Simulation summary

compound, symmetry, case, theory, lowest zone-centre optic mode frequency (negative when imaginary) [cm⁻¹]
CdHg2SnTe4, I-4, with the lattice vectors of CdHg2ZnTe4, PBEsol, -40.07